Formula & Space group & Case & Theory & Remark & Result \\
\hline
a free-standing (111) film of 6 cation layers cut from polar orthorhombic (Pca21) HfO2 & - & polar axis c, with 1 × (OH⁻ added on the positive face and H⁺ added on the negative face), doped with 1 La for Hf and 1 interstitial H per 45 Å² cell, dopants in the outermost cation layer at the polarization's negative face & PBEsol on r2SCAN+rVV10 geometries & not checked against measurements & ΔE_sol (host + hexagonal La2O3 + H2O → doped host + monoclinic HfO2) -1.702 eV per La \\
amorphous oxide of Ga and Zn in the atomic ratio 5:1 & - & Ga atom (bonded to 4 O at 1.82 to 1.88 Å) (the higher in coupling of 2 such), quenched, defect-free, sample ID 5 & HSE06 on r2SCAN geometries & such values missed their lab check; a learned potential made the glass & C_Q(⁷¹Ga) 10.2 MHz \\
Cu substituting for Al at the Σ5 (210)[001] symmetric tilt grain boundary in CsCl-type RuAl & - & substituting for Al 0.2 Å from the boundary plane, one solute atom per 1.19 nm² & DFT (r2SCAN) & not checked against measurements & segregation energy relative to a substitutional site in bulk RuAl (negative = favorable segregation) -0.14 eV \\
HfSiO4 & I41/amd & P on Si's site next to a vacancy of O, charge -3 & DFT (r2SCAN) & - & Bader charge on a single O atom at 1.5 Å from the defect centre -1.39 e; Bader charge on a single O atom at 2.1 Å from the defect centre -1.18 e; Bader charge on a single O atom at 2.2 Å from the defect centre -1.18 e; Bader charge on a single Hf atom at 2.6 Å from the defect centre 2.54 e; Bader charge on a single Hf atom at 3.0 Å from the defect centre 2.44 e; Bader charge on a single Hf atom at 3.1 Å from the defect centre 2.70 e \\
Cl transfer to the surface (MoCl5* → MoCl4* + Cl*) on the Si-terminated Mo3Si(110) slab with a preadsorbed Mo layer of 17.7 atoms nm⁻² & - & supercell area of 1.35 nm² & harmonic transition-state theory on optB88-vdW//rev-vdW-DF2 & the same calculation in rev-vdW-DF2 missed its lab check on clean surfaces' barriers; may be too fast, as any rise to the separated fragments isn't counted; a reactant or product has no intact minimum; further bonds break past the saddle & log10 of the probability of reaction per surface impingement from the gas at 300 °C 0.0 \\
beta-Ga2O3 & C2/m & vacancy of O next to a vacancy of O, charge +1, spin 1/2, on the O site with 3 Ga at a mean 1.91 Å and the O site with 3 Ga at a mean 1.87 Å, about C1 symmetry, nucleus: Ga with 5 O at 1.90 to 2.03 Å, 3.57 Å from the atom with the most spin & PBEsol on HSE06 geometries & this charge is never the stable one; the isotropic part lacks core polarization & gallium-69 contact hyperfine constant 245 MHz; Ga-69 dipolar hyperfine constant A_dip (A∥ = A_iso + 2A_dip) 11.3 MHz \\
H-covered In0.5Ga0.5P(001)-2×2 & - & reaction SiH4(g) + H* → SiH3* + H2(g) (exchange with a surface group; the molecule's H atom bonds to the surface group's H atom, and the rest of the molecule stays on the surface) at a surface P atom, one H on each dimer, 1.28 nm² cell & r2SCAN+rVV10 & one random arrangement of the alloy & ZPE(TS) − ZPE(adsorbed state) -0.10 eV; ZPE contribution to the saddle-point energy relative to the separated reactants -0.07 eV \\
a-SiO2/a-InGaZnO4 stack (model 2) & - & Zn atom (bonded to 4 O at 1.84 to 2.14 Å; 3.5 Å from the defect's centre; 1.6 Å into the amorphous InGaZnO4 from the interface) at an O vacancy with added H (charge +1; 0.1 Å into the amorphous SiO2 from the interface) in a stack & r2SCAN ΔSCF on HSE06 geometries & atoms' shifts narrowly missed their lab check; one small model of the interface; includes a wider rearrangement of the stack & defect-induced shift in the Zn 2p binding energy of the same atom 0.46 eV \\
pristine monoclinic ZrO2(-111) & - & F atom (bonded to B) of intact adsorbed BF3, at a coverage of 0.75/nm² & PBEsol ΔSCF on r2SCAN+rVV10 geometries & not checked against measurements & F 1s binding energy shift relative to F bonded to B in gas-phase BF3 -3.73 eV \\
overall deposition reaction TiF4(g) + 4/3 NH3(g) → TiN(s) + 1/6 N2(g) + 4 HF(g) & - & - & RPBE//rev-vdW-DF2 & this method missed its lab check, putting depositions too far uphill & electronic reaction energy ΔE_r 3.72 eV; thermodynamic driving force as ΔG of reaction at 200 °C, each gas at 1 bar 2.57 eV; thermodynamic driving force as ΔG of reaction at 300 °C, each gas at 1 bar 2.36 eV; thermodynamic driving force as ΔG of reaction at 400 °C, each gas at 1 bar 2.14 eV \\
the first intermediate in the aqueous cleavage of the Si-O bond of Si(OSi(OH)3)F2-OSi(OH)3 (a cluster model of SiO2) by HF2⁻ & - & 3 further explicit waters, etchant at 1 mol/L, associative path; at this point: adduct & ωB97M-V/SMD//B3LYP-D4 & - & Wiberg bond index of the Si–O bond to the leaving group 0.66; IAO partial charge of the central Si 2.01 e; IAO partial charge of the leaving oxygen atom -1.02 e \\
SiH(NMe2)3 adsorbed on fluorinated rutile TiO2(110), with 5.2 terminal F and 5.2 bridging F per nm² & - & coverage 0.87 per nm², intact & r2SCAN+rVV10 in VASP & not checked against measurements; the gap nearly closes, so it's sensitive to the cell and method; depends on the slab's thickness; the surface is metastable, as it has a lower form; at best metastable, as a reacted form is lower in r2SCAN+rVV10 & binding energy to the surface (negative if bound) -1.22 eV \\
polar orthorhombic (Pca21) Hf0.5Zr0.5O2 with Er on 6.25% of the cation sites and compensating vacancies on 1.56% of the O sites & - & epitaxially strained to the (001) plane of the polar phase at 0% biaxial strain, in its own lowest-energy orientation, single Hf15Zr15Er2O63 SQS & r2SCAN+rVV10 & not checked against measurements & energy difference from the polar Pca2_1 film, E − E_film(Pca2_1) 0.0 meV per formula unit \\
an adatom of Cs on free-standing monolayer 2H-MoS2 & - & - & hybrid DFT (HSE06) & depends on the cell's size; not checked against measurements & E^f[D^0] with bcc Cs as the Cs reservoir -1.16 eV \\
the reaction Mo((CH3)3CN)2Cl2* + Al* → Mo((CH3)3CN)2Cl* + AlCl* on Mo(110) precovered with 14.3 Al per nm² & - & 1.75 nm² cell & optB88-vdW//rev-vdW-DF2 & the same calculation in rev-vdW-DF2 missed its lab check on clean surfaces' barriers; an adsorbed state may be short-lived; it may split as it lands & energy barrier measured from the isolated adsorbed reactants 0.39 eV \\
the gas-phase addition Mo((CH3)3CN)2(N(CH3)2)2 + BH3 → MoH(BH2NC(CH3)3)((CH3)3CN)(N(CH3)2)2 & - & - & transition-state theory with Eckart tunneling on r2SCAN-D4//ωB97X-D3(BJ) & not checked against measurements; in ωB97M-V at 300 °C it's limited by collisions, so only an upper bound; overstated, as the saddle lies below the reactants; may be far slower at low pressure; the pair may be trapped as a complex & log10 k_HPL at 100 °C (k in cm³/molecule/s) -9.2; log10 k_HPL at 200 °C (k in cm³/molecule/s) -9.2; log10 k_HPL at 300 °C (k in cm³/molecule/s) -9.1; log10 k_HPL at 400 °C (k in cm³/molecule/s) -9.3 \\
the reaction Al(EtCp)Cl* → Al(EtCp)* + Cl* on Al/Ir-terminated IrAl(110) & - & - & harmonic transition-state theory on r2SCAN+rVV10//rev-vdW-DF2 & the same calculation in rev-vdW-DF2 missed its lab check on barriers; an adsorbate's ring lies on the surface, and has nearly left its metal & decadic logarithm of the forward rate coefficient in s⁻¹ at 200 °C -2.1; decadic logarithm of the forward rate coefficient in s⁻¹ at 300 °C 0.4; decadic logarithm of the forward rate coefficient in s⁻¹ at 400 °C 2.1 \\
N on Si's site with added H near the interface of pseudomorphic Si0.75Ge0.25 on Si(001) & - & in the Si0.75Ge0.25, 3.1 Å away from interface 1 & hybrid DFT (HSE06) & one site in one model & spin-only total magnetic moment of the supercell, charge state 0 0.00 μ_B \\
PtAl2 & Fm-3m & rearranged defect that replaces one Al with C & RPBE & not checked against measurements & formation energy relative to that of off-center C on Al's site -0.98 eV \\
aqueous cleavage of the Sn-O bond of Sn(OH)3-OSn(OH)2CH3 (a cluster model of a tin-oxo resist) by H2O2 (keeping its O-O bond) & - & 1 M etchant, 3 more waters treated explicitly, bond from the metal to the incoming group forms first & LC-ωPBE-D3(BJ)/SMD//B3LYP-D4 & this method missed its lab check; in ωB97M-V/SMD it lies below a neighboring minimum, so is no barrier from that side; includes the metal's uptake of water; the metal may hold too few waters; forms with a further bridge, which can be much lower, were left out & ΔG of TS2 vs. separated reactants (H transfer, 25 °C) -42.7 kJ mol⁻¹ \\
interstitial O near the interfaces of the Hf0.5Zr0.5O2/SiO2 stack on Si(001) & - & 4.6 Å into the amorphous Hf0.5Zr0.5O2 from interface 3, the second interface of SiO2 with Hf0.5Zr0.5O2, bonded to 1 Hf + 2 Zr at charge -2 & TASK & one site in one model; shallow levels aren't counted & stable charge state throughout the Si band gap -2 e \\
dangling bond on oxygen bridging two hafnium atoms, with hydrogen introduced, near the interface of an amorphous HfO2 film on a single layer of MoS2 & - & a-HfO2 side of interface 1, d = 1.2 Å & HSE06+D3(BJ) & one site in one model; a lower structure may be missing; not checked against measurements & passivation reaction energy (negative = exothermic) with H2 molecules as the reservoir, E_F at mid-gap of monolayer MoS2 -2.01 eV \\
cubic GaAs & - & Pd substituting for Ga, charge 0, spin 3/2, about Td symmetry, nucleus: As with 4 Ga at 2.45 to 2.46 Å, 6.18 Å from the atom with the most spin, mean of 12 alike & hybrid DFT (HSE06) & the ground state is unsure; the isotropic part lacks core polarization; in a test radical the isotropic part was over 25% off the all-electron value & ⁷⁵As hyperfine principal component A_1 (ordered by increasing magnitude) 8.35 MHz; intermediate-magnitude principal value of the ⁷⁵As hyperfine tensor 8.64 MHz; ⁷⁵As principal hyperfine coupling constant of largest magnitude 20.4 MHz \\
hexafluoroacetylacetone (enol) adsorbed on α-cristobalite SiO2(101) with 4.9 F per nm² & - & adsorbed as the whole molecule, 0.61 per square nanometre & r2SCAN+rVV10 & - & adsorption-induced deformation energy of the surface 0.01 eV; energy cost of distorting the adsorbate from its free geometry to its adsorbed geometry 0.01 eV; interaction energy of the deformed adsorbate and surface -0.58 eV; nonlocal vdW term of the adsorption energy -0.34 eV \\